DFT results

Crystal; Space group; Theory; Calculated 1L band gap [eV]
ZrSrBr6; C2/m, #12; r2SCAN+rVV10; 3.07
BiSbAs; C2/m; HSE06; 1.32